Calculated properties

LaRu2 in Fd-3m, on the lattice of LaCo2 by optPBE-vdW => lowest zone-center optical phonon frequency (negative if imaginary) 18.63 cm^-1
Tl₂MgSrCl₆ in R3̄ by hybrid DFT (HSE06) => calculated E_gap 5.4 eV
La2CuAgPt4Zn4 in P2/m by SevenNet-0 (machine-learned potential) => formation energy -0.7 eV atom⁻¹
AlGa₅P₂As₄ in R3 by SevenNet-0 (machine-learned potential) (remark: without LO-TO splitting) => ω_max(Γ) 364 cm^-1